Q: What does r²SCAN+rVV10 give for a film of cubic Fe(100) on cubic FeRh(100), coincidence cell 4?
A: The work of separation is 5.79 J/m², the shortest distance across is 2.51 Å and the contact potential is 0.155 eV.

Task: estimate the r²SCAN+rVV10 result for a film of orthorhombic V2C(010) on orthorhombic GeSe(100) (remark: this method failed a lab check: work of separation).
Answer: work of separation 2.30 J/m²

Q: What does r²SCAN+rVV10 give for Fm-3m CaF2(111) on F-43m GaAs(111)A, fit 3?
A: The work of separation is 0.744 J/m², the shortest distance across is 2.11 Å and the interface dipole is -1.05 eV.

Q: What does r²SCAN+rVV10 give for a film of NaTl-type LiGa(110) on orthorhombic ZrPtGe(001)?
A: The work of separation is 2.60 J/m², the shortest distance across is 2.43 Å and the contact potential is -1.16 eV.

Q: What does r²SCAN+rVV10 give for a film of cubic TaN(100) on hexagonal Mg(10-10)?
A: The work of separation is 1.59 J/m², the shortest distance across is 2.09 Å and the contact potential is -0.515 eV.

Q: What does r²SCAN+rVV10 give for a film of hexagonal NbSi2(0001) on rhombohedral InSe(0001) (remark: this method failed a lab check: work of separation)?
A: The work of separation is 0.601 J/m².

Task: estimate the r²SCAN+rVV10 result for a film of tetragonal PbTiO3(210) on cubic PbS(100).
Answer: work of separation 0.851 J/m², shortest distance across 2.29 Å and interface dipole -0.00769 eV

Task: estimate the r²SCAN+rVV10 result for Pnma GdGaO3(110) on R3m MoS2(0001).
Answer: work of separation 0.382 J/m², shortest distance across 2.90 Å and interface dipole 0.0437 eV

Q: What does r²SCAN+rVV10 give for a film of orthorhombic CuTe(001) on pyrite CoS2(100)?
A: The work of separation is 0.297 J/m², the shortest distance across is 3.30 Å and the contact potential is -0.0390 eV.

Q: What does r²SCAN+rVV10 give for a film of orthorhombic Ca2Ga2O5(010) on orthorhombic ZnSiN2(010)?
A: The work of separation is 2.35 J/m², the shortest distance across is 1.66 Å and the interface dipole is -0.982 eV.

Q: What does r²SCAN+rVV10 give for a film of perovskite YScO3(100) on M'-GdTaO4(001)?
A: The work of separation is 1.72 J/m², the shortest distance across is 2.17 Å and the interface dipole is -0.550 eV.

Task: estimate the r²SCAN+rVV10 result for a film of orthorhombic BaPdS2(110) on orthorhombic YBO3(100).
Answer: work of separation 1.21 J/m², shortest distance across 2.53 Å and interface dipole -0.510 eV

Q: What does r²SCAN+rVV10 give for a film of orthorhombic TiGe2(001) on fcc Au(111), coincidence cell 2?
A: The work of separation is 2.46 J/m², the shortest distance across is 2.53 Å and the contact potential is -1.41 eV.

Task: estimate the r²SCAN+rVV10 result for a film of hexagonal ZnO(11-20) on cubic ZnS(110), coincidence cell 2.
Answer: work of separation 0.638 J/m², shortest distance across 1.97 Å and interface dipole -0.515 eV

Q: What does r²SCAN+rVV10 give for a film of orthorhombic In4Se3(010) on β-PbF2(110)?
A: The work of separation is 0.210 J/m², the shortest distance across is 2.43 Å and the interface dipole is 1.26 eV.

Task: estimate the r²SCAN+rVV10 result for a film of cubic LaH2(111) on rhombohedral Sb(0001).
Answer: work of separation 0.835 J/m², shortest distance across 2.95 Å and contact potential -1.45 eV

Q: What does r²SCAN+rVV10 give for a film of hexagonal AlB2(10-11) on pyrite-type CuS2(110), coincidence cell 2?
A: The work of separation is 1.66 J/m², the shortest distance across is 1.87 Å and the contact potential is -1.17 eV.

Task: estimate the r²SCAN+rVV10 result for a film of α-Al(100) on B2 HoMg(100).
Answer: work of separation 2.44 J/m², shortest distance across 2.81 Å and contact potential 1.34 eV

Task: estimate the r²SCAN+rVV10 result for the MgF2(100)/Al(001) interface (remark: this method failed a lab check: a work of adhesion's change between two substrates).
Answer: work of separation 0.200 J/m², work of adhesion (at most twice the metal's surface energy) 0.200 J/m² and contact angle 146 degrees

Q: What does r²SCAN+rVV10 give for Pm-3m HoRh(111) on Cmcm ScSi(010)?
A: The work of separation is 3.05 J/m², the shortest distance across is 2.31 Å and the contact potential is 1.32 eV.

Q: What does r²SCAN+rVV10 give for Pca21 HfO2(110) on Ia-3 Lu2O3(110)?
A: The work of separation is 3.43 J/m², the shortest distance across is 2.06 Å and the interface dipole is 1.03 eV.

Q: What does r²SCAN+rVV10 give for a film of TiO2(112) (I41/amd) on orthorhombic La3TaO7(100)?
A: The work of separation is 0.462 J/m², the shortest distance across is 2.70 Å and the interface dipole is 2.05 eV.

Task: estimate the r²SCAN+rVV10 result for a film of cubic ZrO2(111) on monoclinic Y2Si2O7(010).
Answer: work of separation 1.11 J/m², shortest distance across 2.03 Å and interface dipole 1.06 eV

Task: estimate the r²SCAN+rVV10 result for a film of cubic HfC(100) on cubic CoSi2(111).
Answer: work of separation 2.61 J/m², shortest distance across 1.92 Å and contact potential -1.01 eV